Relaxed structures from a DFT study of interstitial O near the interface of amorphous HfO2 on amorphous InGaZn4O7

They can include metastable forms and reference structures, such as a clean host or a free molecule. Learned potentials proposed many of the starting structures, and made any amorphous part.

A periodic cell (Ga11Hf40In11O158Zn44), relaxed in HSE06:
264
Lattice="11 0 0 0 11 0 0 0 26.5684" pbc="T T T"
O 4.345 8.578 0.206
O 10.952 7.105 0.538
O 2.931 6.463 0.668
In 1.428 2.491 0.855
O 9.703 9.468 0.854
O 6.734 8.887 0.956
Zn 0.133 10.789 1.007
Zn 7.352 7.049 1.106
O 6.16 5.512 1.312
Zn 5.905 1.728 1.442
O 1.258 4.454 1.469
Zn 2.806 8.343 1.485
O 1.819 9.948 1.516
O 5.112 10.937 1.54
In 7.964 10.432 1.584
O 10.872 1.534 2.045
Zn 4.416 6.011 1.976
Zn 3.278 0.044 2.195
Zn 10.177 7.894 2.177
O 7.792 1.351 2.32
O 2.607 1.857 2.476
O 5.363 3.2 2.537
Zn 5.501 9.103 2.524
Ga 9.285 2.309 2.718
O 8.869 4.07 2.691
Zn 6.894 4.319 2.697
O 8.445 7.199 2.778
O 4.19 7.775 2.905
Zn 1.472 5.145 3.214
O 3.453 5.387 3.62
O 7.023 9.901 3.588
Zn 0.971 1.827 3.732
In 3.729 3.186 3.727
O 0.113 6.48 3.666
O 10.239 9.145 3.921
O 3.964 10.57 4.043
In 9.038 5.656 4.117
Zn 5.774 0.199 4.394
O 1.721 3.509 4.445
Zn 8.204 8.617 4.407
O 9.94 1.858 4.489
O 7.073 4.86 4.611
Ga 3.598 7.015 4.626
O 2.168 8.331 4.612
Zn 10.116 10.924 4.719
Ga 0.381 7.929 4.78
O 5.021 2.066 5.03
O 1.258 0.283 5.111
Ga 2.716 10.01 5.192
Zn 6.366 3.353 5.505
O 8.272 7.158 5.668
O 5.036 7.371 5.717
Zn 1.043 4.666 5.914
O 10.04 4.938 5.86
Zn 9.566 3.036 6.081
Zn 6.516 6.131 6.075
O 8.901 10.417 6.133
O 2.38 6.074 6.271
O 6.005 10.843 6.39
O 0.07 7.916 6.584
Ga 1.183 1.331 6.659
O 7.765 2.415 6.745
Zn 4.67 1.305 6.766
Zn 5.355 8.973 6.759
O 0.459 2.975 6.931
O 5.362 4.508 6.897
O 3.285 9.483 6.903
Ga 7.679 0.504 6.951
In 9.457 6.55 7.323
O 2.854 1.117 7.406
Zn 10.18 9.556 7.374
Zn 3.71 5.298 7.498
Zn 1.99 7.658 7.555
O 0.129 0.274 7.734
O 7.635 5.521 8.001
In 6.582 3.662 8.429
O 6.341 8.342 8.368
O 5.24 2.025 8.501
Ga 2.659 10.453 8.484
Zn 0.641 3.885 8.722
O 10.679 5.571 8.737
O 7.695 0.262 8.76
O 9.386 8.384 8.759
O 2.609 4.148 8.902
O 3.493 6.894 8.857
O 1.465 9.076 8.86
Zn 3.325 2.356 9.212
Ga 0.254 0.919 9.459
Zn 4.632 8.355 9.477
Zn 5.742 0.535 9.613
In 6.743 6.465 9.614
O 4.193 10.251 9.606
O 2.055 0.776 9.839
O 10.697 2.59 9.821
In 7.701 9.345 9.809
O 5.352 4.908 10.032
In 10.927 8.937 10.292
Zn 8.252 1.359 10.439
O 7.366 3.13 10.405
O 10.123 10.872 10.397
In 3.306 5.516 10.454
Ga 10.273 5.928 10.466
O 8.428 6.128 10.884
O 6.066 7.993 10.864
O 4.074 2.1 11.046
O 0.507 7.133 11.088
O 6.903 10.989 11.095
Zn 5.569 3.361 11.364
O 8.928 8.874 11.495
In 3.335 10.992 11.54
Zn 8.42 4.278 11.636
O 10.419 4.566 11.718
Zn 10.763 2.639 11.778
O 1.602 9.826 11.945
O 2.3 4.621 12.076
O 3.708 6.934 12.057
Zn 2.053 7.975 12.174
Zn 9.423 10.626 12.245
O 9.078 1.609 12.293
Zn 2.745 2.688 12.398
Zn 8.3 7.394 12.556
Ga 5.165 7.961 12.573
O 4.715 9.749 12.589
Zn 6.371 10.796 12.946
O 1.022 1.853 12.976
Zn 0.541 5.481 13.079
O 5.144 4.03 13.164
O 6.537 7.044 13.43
O 3.723 0.95 13.459
O 8.177 4.117 13.559
Zn 3.481 5.124 13.618
Zn 1.052 10.879 13.698
O 6.54 1.631 13.781
O 1.395 7.146 13.789
Ga 8.267 2.289 13.859
O 9.557 6.677 13.891
O 10.206 9.988 13.883
Zn 6.487 5.099 13.985
Zn 10.751 8.142 14.346
O 7.168 9.607 14.29
O 2.953 3.215 14.398
O 10.928 4.29 14.642
Zn 4.076 10.278 14.617
Hf 4.806 2.248 14.674
O 4.513 8.225 14.733
O 2.186 9.745 14.908
Hf 1.133 2.712 14.984
O 9.3 1.543 15.178
Hf 9.283 5.283 15.363
O 3.105 5.778 15.428
Hf 2.579 7.736 15.439
Hf 8.742 10.344 15.376
Hf 6.502 7.864 15.536
O 0.975 0.878 15.596
O 7.271 5.917 15.616
O 4.776 0.712 16.023
O 5.103 3.792 16.018
O 8.474 8.37 16.121
O 8.196 3.783 16.228
O 0.648 7.972 16.175
O 7.543 0.475 16.553
O 10.251 10.025 16.624
O 1.832 3.334 16.804
Hf 1.31 10.306 16.872
O 5.381 6.59 17.018
O 5.87 9.12 17.013
Hf 3.388 4.644 17.101
O 9.83 6.061 17.143
Hf 8.734 2.088 17.215
O 2.904 8.795 17.206
Hf 6.592 4.72 17.366
Hf 10.094 8.074 17.471
Hf 5.857 0.085 17.67
O 10.255 3.531 18.018
O 1.934 0.736 18.075
Hf 4.471 7.94 18.203
O 10.146 1.063 18.306
O 7.231 2.853 18.309
O 2.979 6.236 18.289
Hf 0.903 2.338 18.519
O 4.877 4.259 18.478
O 7.673 5.79 18.722
O 0.305 9.449 18.662
O 8.751 8.688 18.933
O 7.502 0.286 19.017
O 4.75 9.891 18.978
O 5.098 1.493 19.217
O 2.319 3.814 19.215
Hf 9.536 5.095 19.166
O 0.356 6.933 19.361
Hf 9.381 10.624 19.567
O 5.665 7.45 19.84
Hf 4.186 3.239 20.077
Hf 1.877 5.704 20.067
Hf 7.207 1.981 20.311
O 8.664 3.618 20.321
Hf 7.673 7.73 20.324
Hf 1.069 8.77 20.368
O 0.619 2.019 20.524
O 2.402 10.318 20.532
O 2.808 7.613 20.561
Hf 4.36 10.981 20.558
O 10.951 4.704 20.698
O 8.984 1.105 20.862
O 9.001 6.417 20.883
O 5.901 3.42 21.087
O 3.613 5.045 21.136
O 10.885 10.355 21.078
O 3.324 1.672 21.167
O 8.359 9.531 21.318
O 6.166 0.52 21.439
Hf 9.975 2.734 21.587
Hf 4.699 7.436 21.659
Hf 1.578 0.705 21.799
O 4.705 9.474 21.924
O 10.934 8.02 22.084
O 6.707 8.007 22.178
O 1.437 6.005 22.271
Hf 10.276 5.907 22.39
O 7.915 2.59 22.604
O 5.703 5.892 22.651
Hf 6.584 10.083 22.769
O 10.895 1.229 22.948
Hf 6.611 4.088 22.922
Hf 9.832 9.91 22.861
O 1.902 3.418 23.034
O 1.692 9.747 22.989
Hf 3.147 4.843 23.131
O 10.37 3.974 23.174
O 3.541 7.222 23.336
O 8.296 5.547 23.358
Hf 1.511 7.742 23.469
O 4.7 3.508 23.644
O 8.266 10.958 23.616
O 2.37 1.057 23.756
O 8.767 8.355 23.839
Hf 7.09 7.082 24.101
O 5.746 0.595 24.21
Hf 0.724 2.558 24.421
O 10.95 6.732 24.463
O 5.958 8.85 24.516
O 10.816 9.641 24.704
Hf 7.643 1.505 24.837
Hf 4.097 1.904 24.831
Zn 9.192 4.231 24.833
O 9.612 2.102 24.93
O 7.275 3.643 24.904
O 2.471 5.687 24.884
Hf 1.844 10.464 24.962
O 5.579 6.115 25.258
O 2.188 8.449 25.258
Hf 3.894 7.168 25.485
Hf 9.838 8.096 25.637
O 3.663 0.032 25.721
O 2.497 2.89 25.674
O 0.029 4.08 25.707
O 8.201 6.948 25.895
O 0.826 0.905 26.016
Hf 5.488 10.113 26.105
Zn 5.986 4.396 26.235
O 7.194 0.203 26.335
O 9.066 1.994 26.274
O 5.347 2.506 26.272
Hf 1.1 5.632 26.413

A periodic cell (Ga11Hf40In11O158Zn44), relaxed in HSE06:
264
Lattice="11 0 0 0 11 0 0 0 26.5684" pbc="T T T"
O 4.345 8.575 0.206
O 10.952 7.105 0.539
O 2.931 6.462 0.667
In 1.427 2.493 0.854
O 9.701 9.467 0.854
O 6.732 8.885 0.957
Zn 0.128 10.792 1.003
Zn 7.351 7.047 1.106
O 6.158 5.511 1.313
Zn 5.905 1.725 1.441
O 1.258 4.455 1.469
Zn 2.804 8.343 1.483
O 1.817 9.948 1.507
O 5.11 10.934 1.54
In 7.962 10.429 1.586
O 10.871 1.535 2.044
Zn 4.415 6.012 1.977
Zn 3.274 0.043 2.193
Zn 10.176 7.894 2.177
O 7.792 1.349 2.32
O 2.606 1.857 2.474
O 5.364 3.196 2.538
Zn 5.498 9.102 2.524
Ga 9.284 2.309 2.719
O 8.868 4.07 2.69
Zn 6.893 4.317 2.697
O 8.444 7.199 2.778
O 4.186 7.775 2.905
Zn 1.472 5.145 3.214
O 3.453 5.386 3.62
O 7.021 9.9 3.589
Zn 0.97 1.827 3.731
In 3.729 3.185 3.726
O 0.113 6.479 3.666
O 10.238 9.144 3.921
O 3.961 10.57 4.042
In 9.037 5.656 4.116
Zn 5.771 0.199 4.394
O 1.721 3.508 4.444
Zn 8.203 8.617 4.408
O 9.94 1.857 4.489
O 7.072 4.859 4.611
Ga 3.595 7.014 4.627
O 2.166 8.332 4.612
Zn 10.116 10.924 4.72
Ga 0.38 7.929 4.78
O 5.02 2.066 5.03
O 1.257 0.283 5.111
Ga 2.714 10.01 5.193
Zn 6.365 3.352 5.505
O 8.271 7.157 5.668
O 5.035 7.371 5.716
Zn 1.043 4.666 5.914
O 10.039 4.938 5.86
Zn 9.565 3.036 6.081
Zn 6.515 6.13 6.075
O 8.9 10.415 6.133
O 2.381 6.074 6.269
O 6.004 10.843 6.39
O 0.069 7.916 6.585
Ga 1.182 1.332 6.659
O 7.765 2.414 6.744
Zn 4.669 1.306 6.766
Zn 5.354 8.972 6.759
O 0.459 2.975 6.931
O 5.361 4.509 6.897
O 3.284 9.483 6.903
Ga 7.679 0.504 6.951
In 9.457 6.55 7.323
O 2.853 1.116 7.405
Zn 10.179 9.557 7.374
Zn 3.71 5.299 7.498
Zn 1.989 7.659 7.556
O 0.125 0.276 7.733
O 7.635 5.521 8.002
In 6.582 3.662 8.43
O 6.34 8.342 8.368
O 5.239 2.026 8.501
Ga 2.659 10.454 8.484
Zn 0.64 3.885 8.722
O 10.678 5.572 8.737
O 7.694 0.262 8.759
O 9.385 8.384 8.759
O 2.609 4.149 8.902
O 3.491 6.895 8.857
O 1.463 9.078 8.859
Zn 3.324 2.357 9.212
Ga 0.254 0.92 9.459
Zn 4.632 8.355 9.478
Zn 5.742 0.536 9.613
In 6.743 6.465 9.614
O 4.192 10.251 9.607
O 2.055 0.777 9.838
O 10.696 2.59 9.822
In 7.7 9.346 9.81
O 5.352 4.909 10.031
In 10.926 8.937 10.292
Zn 8.252 1.36 10.439
O 7.365 3.131 10.405
O 10.123 10.872 10.397
In 3.305 5.517 10.454
Ga 10.273 5.928 10.466
O 8.428 6.128 10.885
O 6.066 7.993 10.865
O 4.074 2.101 11.046
O 0.508 7.133 11.087
O 6.902 10.989 11.095
Zn 5.569 3.362 11.365
O 8.928 8.874 11.495
In 3.335 10.993 11.541
Zn 8.42 4.279 11.637
O 10.42 4.566 11.718
Zn 10.763 2.639 11.778
O 1.603 9.827 11.945
O 2.301 4.622 12.077
O 3.708 6.935 12.057
Zn 2.053 7.976 12.174
Zn 9.424 10.627 12.245
O 9.078 1.609 12.293
Zn 2.746 2.689 12.399
Zn 8.299 7.395 12.556
Ga 5.165 7.962 12.574
O 4.715 9.75 12.589
Zn 6.372 10.797 12.946
O 1.022 1.854 12.977
Zn 0.546 5.479 13.077
O 5.145 4.031 13.164
O 6.537 7.044 13.43
O 3.724 0.951 13.46
O 8.178 4.117 13.561
Zn 3.482 5.126 13.619
Zn 1.052 10.88 13.698
O 6.541 1.632 13.781
O 1.395 7.146 13.788
Ga 8.267 2.289 13.859
O 9.556 6.678 13.891
O 10.206 9.989 13.883
Zn 6.488 5.099 13.987
Zn 10.751 8.142 14.345
O 7.169 9.607 14.289
O 2.954 3.216 14.398
O 10.93 4.291 14.643
Zn 4.077 10.279 14.617
Hf 4.807 2.249 14.675
O 4.513 8.226 14.732
O 2.186 9.746 14.908
Hf 1.135 2.713 14.985
O 9.3 1.543 15.179
Hf 9.284 5.284 15.363
O 3.106 5.779 15.428
Hf 2.579 7.737 15.438
Hf 8.742 10.345 15.376
Hf 6.502 7.864 15.536
O 0.975 0.88 15.597
O 7.272 5.917 15.617
O 4.777 0.713 16.023
O 5.105 3.793 16.017
O 8.474 8.37 16.121
O 8.198 3.784 16.23
O 0.647 7.974 16.174
O 7.543 0.475 16.553
O 10.25 10.027 16.625
O 1.835 3.334 16.806
Hf 1.31 10.306 16.872
O 5.381 6.59 17.018
O 5.87 9.121 17.012
Hf 3.391 4.645 17.101
O 9.832 6.062 17.143
Hf 8.736 2.088 17.215
O 2.904 8.794 17.206
Hf 6.595 4.721 17.367
Hf 10.092 8.075 17.47
Hf 5.858 0.085 17.671
O 10.258 3.531 18.017
O 1.935 0.735 18.076
Hf 4.472 7.94 18.202
O 10.147 1.063 18.307
O 7.232 2.852 18.31
O 2.981 6.236 18.291
Hf 0.905 2.337 18.519
O 4.879 4.258 18.478
O 7.676 5.792 18.724
O 0.305 9.447 18.662
O 8.752 8.687 18.933
O 7.503 0.285 19.018
O 4.751 9.89 18.978
O 5.1 1.493 19.218
O 2.32 3.813 19.218
Hf 9.539 5.095 19.166
O 0.357 6.931 19.362
Hf 9.382 10.623 19.567
O 5.665 7.448 19.839
Hf 4.188 3.238 20.077
Hf 1.879 5.703 20.068
Hf 7.209 1.98 20.311
O 8.666 3.617 20.32
Hf 7.674 7.727 20.322
Hf 1.07 8.769 20.367
O 0.621 2.018 20.524
O 2.403 10.316 20.533
O 2.808 7.612 20.564
Hf 4.362 10.98 20.559
O 10.952 4.703 20.699
O 8.985 1.104 20.862
O 9.002 6.415 20.885
O 5.903 3.418 21.088
O 3.616 5.046 21.137
O 10.886 10.353 21.077
O 3.325 1.67 21.167
O 8.36 9.53 21.319
O 6.168 0.519 21.44
Hf 9.977 2.732 21.586
Hf 4.7 7.432 21.659
Hf 1.579 0.703 21.799
O 4.707 9.472 21.923
O 10.936 8.018 22.084
O 6.708 8.005 22.178
O 1.438 6.002 22.272
Hf 10.278 5.905 22.391
O 7.917 2.589 22.604
O 5.707 5.889 22.652
Hf 6.585 10.081 22.768
O 10.896 1.227 22.947
Hf 6.612 4.085 22.924
Hf 9.834 9.908 22.86
O 1.905 3.415 23.032
O 1.691 9.745 22.99
Hf 3.149 4.84 23.131
O 10.374 3.972 23.173
O 3.543 7.22 23.337
O 8.298 5.544 23.36
Hf 1.514 7.74 23.468
O 4.702 3.506 23.644
O 8.268 10.955 23.618
O 2.371 1.055 23.756
O 8.769 8.351 23.838
Hf 7.091 7.08 24.101
O 5.747 0.591 24.21
Hf 0.726 2.557 24.42
O 10.953 6.731 24.464
O 5.96 8.847 24.516
O 10.815 9.641 24.706
Hf 7.645 1.5 24.837
Hf 4.097 1.902 24.831
Zn 9.194 4.233 24.83
O 9.611 2.113 24.927
O 7.276 3.638 24.908
O 2.473 5.684 24.884
Hf 1.844 10.462 24.963
O 5.58 6.112 25.258
O 2.189 8.446 25.257
Hf 3.895 7.166 25.485
Hf 9.839 8.095 25.637
O 3.662 0.03 25.72
O 2.498 2.888 25.672
O 0.032 4.079 25.708
O 8.202 6.947 25.896
O 0.825 0.907 26.013
Hf 5.487 10.111 26.104
Zn 5.985 4.393 26.236
O 7.188 0.205 26.339
O 9.073 1.967 26.269
O 5.343 2.506 26.273
Hf 1.1 5.633 26.413

A periodic cell (Ga11Hf40In11O158Zn44, charge -2), relaxed in HSE06:
264
Lattice="11 0 0 0 11 0 0 0 26.5684" pbc="T T T"
O 4.47 8.585 0.118
O 9.64 9.514 0.326
O 10.945 7.142 0.526
O 2.969 6.508 0.632
In 1.455 2.57 0.825
O 6.826 9.022 0.982
Zn 7.384 7.151 1.081
Zn 0.069 10.812 1.1
O 1.896 10.004 1.242
O 6.181 5.609 1.278
Zn 5.935 1.792 1.411
Zn 2.898 8.404 1.398
O 1.33 4.54 1.452
O 5.144 10.989 1.496
In 8.121 10.536 1.61
O 10.856 1.784 1.911
Zn 4.433 6.07 1.959
Zn 10.109 8.235 2.008
Zn 3.296 0.087 2.114
O 7.786 1.51 2.242
O 2.599 1.875 2.444
O 5.354 3.27 2.516
Zn 5.55 9.19 2.542
O 8.857 4.225 2.593
Ga 9.28 2.459 2.672
Zn 6.882 4.392 2.66
O 9.94 10.2 2.685
O 8.536 7.346 2.768
O 4.213 7.847 2.869
Zn 1.487 5.204 3.21
O 3.478 5.437 3.583
Zn 0.922 1.884 3.682
In 3.713 3.216 3.689
O 7.016 9.949 3.672
O 0.137 6.472 3.776
O 3.956 10.581 3.983
In 9.068 5.724 4.091
Zn 5.748 0.231 4.423
O 9.949 2.007 4.389
O 1.729 3.541 4.415
Zn 8.232 8.618 4.402
Zn 9.941 10.963 4.477
O 7.067 4.917 4.558
Ga 3.596 7.051 4.601
O 2.155 8.341 4.617
O 1.311 0.365 5.039
O 5.007 2.112 5.015
Ga 0.449 7.77 5.034
O 10.137 9.037 5.025
Ga 2.691 10.046 5.143
Zn 6.331 3.433 5.466
O 8.217 7.124 5.697
O 5.023 7.453 5.688
Zn 1.017 4.653 5.888
O 10.017 4.921 5.862
Zn 9.534 3.009 6.038
Zn 6.476 6.186 6.023
O 9.057 0.027 6.236
O 2.433 6.009 6.199
O 5.984 10.918 6.426
Ga 1.181 1.294 6.624
Zn 4.634 1.377 6.763
O 7.688 2.585 6.782
Zn 5.302 9.043 6.761
O 0.402 2.906 6.93
O 5.384 4.581 6.881
O 0.253 7.603 6.865
O 3.248 9.568 6.882
Ga 7.603 0.69 7
Zn 10.076 9.54 7.025
In 9.44 6.491 7.333
O 2.851 1.218 7.432
Zn 3.697 5.258 7.463
Zn 2.037 7.575 7.686
O 0.455 0.022 7.777
O 7.632 5.55 8.088
In 6.595 3.707 8.423
O 6.285 8.393 8.368
O 5.232 2.099 8.5
Ga 2.57 10.483 8.461
O 9.308 8.48 8.579
Zn 0.596 3.837 8.701
O 7.632 0.353 8.792
O 10.588 5.479 8.799
O 3.551 6.848 8.831
O 2.563 4.161 8.909
O 1.687 8.961 9.105
Zn 3.295 2.366 9.199
Ga 0.262 0.863 9.435
Zn 4.568 8.402 9.476
Zn 5.69 0.599 9.624
In 6.696 6.496 9.643
O 4.176 10.305 9.583
In 7.643 9.399 9.742
O 10.639 2.515 9.787
O 2.046 0.808 9.881
In 10.835 8.855 10.04
O 5.336 4.912 10.063
O 10.133 10.8 10.347
O 7.35 3.141 10.435
Zn 8.216 1.372 10.464
In 3.302 5.507 10.451
Ga 10.225 5.88 10.512
O 8.385 6.105 10.926
O 5.997 8.007 10.865
O 4.074 2.109 11.037
O 6.859 -0.001 11.098
O 0.404 7.16 11.077
Zn 5.556 3.361 11.358
O 8.856 8.844 11.401
In 3.336 10.984 11.52
Zn 10.751 2.59 11.742
Zn 8.393 4.263 11.662
O 10.409 4.518 11.746
O 3.642 6.964 12.015
O 1.637 9.884 12.043
O 2.302 4.607 12.087
Zn 1.968 8.008 12.106
Zn 9.464 10.545 12.179
O 9.085 1.549 12.29
Zn 2.744 2.663 12.395
Zn 8.264 7.404 12.536
Ga 5.114 7.946 12.573
O 4.704 9.745 12.616
Zn 6.375 10.771 12.939
O 1.011 1.87 12.974
Zn 0.579 5.432 13.07
O 5.14 4.011 13.176
O 6.503 7.018 13.414
O 3.734 0.962 13.451
O 8.178 4.077 13.582
Zn 3.472 5.086 13.639
Zn 1.05 10.862 13.699
O 6.55 1.606 13.792
O 1.386 7.125 13.753
Ga 8.281 2.244 13.854
O 9.51 6.663 13.88
O 10.182 9.949 13.857
Zn 6.485 5.079 13.983
Zn 10.735 8.102 14.31
O 7.164 9.572 14.275
O 2.95 3.197 14.41
O 10.938 4.284 14.645
Zn 4.063 10.263 14.587
Hf 4.812 2.23 14.671
O 4.498 8.181 14.718
O 2.195 9.724 14.933
Hf 1.125 2.689 14.975
O 9.316 1.526 15.186
Hf 9.272 5.253 15.341
O 3.095 5.748 15.441
Hf 2.564 7.705 15.417
Hf 8.738 10.315 15.358
Hf 6.495 7.838 15.517
O 0.97 0.846 15.568
O 7.263 5.888 15.61
O 4.771 0.69 16.015
O 5.108 3.766 16.035
O 0.63 7.931 16.138
O 8.463 8.342 16.102
O 8.201 3.758 16.247
O 7.532 0.461 16.522
O 10.245 9.99 16.599
O 1.826 3.3 16.799
Hf 1.303 10.272 16.853
O 5.394 6.566 17.015
O 5.858 9.101 16.98
Hf 3.391 4.602 17.115
O 9.817 6.021 17.122
Hf 8.729 2.056 17.232
O 2.882 8.739 17.206
Hf 6.605 4.707 17.381
Hf 10.087 8.028 17.447
Hf 5.854 0.065 17.652
O 1.95 0.699 18.04
O 10.261 3.498 18.047
Hf 4.468 7.908 18.19
O 10.171 1.024 18.277
O 7.251 2.861 18.338
O 2.99 6.198 18.288
Hf 0.918 2.295 18.509
O 4.894 4.244 18.492
O 0.3 9.396 18.628
O 7.694 5.792 18.744
O 8.737 8.652 18.887
O 7.531 0.304 18.975
O 4.764 9.86 18.954
O 5.091 1.467 19.19
O 2.344 3.78 19.19
Hf 9.572 5.082 19.185
O 0.337 6.858 19.305
Hf 9.384 10.584 19.544
O 5.658 7.409 19.814
Hf 4.201 3.21 20.09
Hf 1.875 5.663 20.064
Hf 7.236 1.969 20.329
Hf 7.677 7.668 20.288
Hf 1.105 8.752 20.327
O 8.69 3.607 20.365
O 0.675 1.974 20.506
O 2.815 7.57 20.532
O 2.414 10.308 20.486
Hf 4.371 10.951 20.537
O 10.989 4.657 20.695
O 9.018 1.093 20.835
O 9.022 6.393 20.909
O 10.919 10.33 21.03
O 5.917 3.398 21.087
O 3.362 1.638 21.197
O 3.591 4.982 21.155
O 8.376 9.491 21.233
O 6.182 0.493 21.403
Hf 10.061 2.707 21.554
Hf 4.703 7.381 21.648
Hf 1.622 0.658 21.853
O 4.719 9.439 21.882
O 10.997 8.006 22.004
O 6.709 7.994 22.135
O 1.442 5.977 22.266
Hf 10.276 5.878 22.45
O 7.853 2.507 22.629
O 5.768 5.87 22.583
Hf 6.574 10.047 22.745
Hf 9.857 9.833 22.768
O 10.876 1.153 22.908
O 1.782 3.304 22.993
Hf 6.575 4.056 22.957
O 1.872 9.738 22.956
Hf 3.001 4.728 23.134
O 10.326 3.936 23.156
O 3.566 7.232 23.327
O 8.286 5.463 23.397
Hf 1.535 7.78 23.448
O 8.301 10.863 23.549
O 4.649 3.485 23.609
O 8.827 8.236 23.697
O 2.339 1.015 23.808
Hf 7.113 7.05 24.052
O 5.776 0.574 24.191
O 10.998 6.651 24.4
Hf 0.594 2.437 24.478
O 6.08 8.874 24.5
O 10.956 9.468 24.478
Hf 7.779 1.49 24.656
Hf 4.087 1.89 24.838
O 7.221 3.564 24.942
Zn 9.188 4.123 24.867
O 2.512 5.636 24.884
O 9.572 2.1 25.052
Hf 1.893 10.423 25.052
O 5.602 6.076 25.183
O 2.207 8.384 25.271
Hf 3.932 7.151 25.451
Hf 9.844 8.064 25.545
O 2.443 2.861 25.614
O 3.737 0.012 25.704
O 0.045 4.091 25.723
O 8.176 6.959 25.854
O 0.794 0.849 25.996
Hf 5.619 10.173 26.098
Zn 5.941 4.408 26.245
O 7.31 0.405 26.317
O 5.167 2.596 26.329
Hf 1.107 5.678 26.392
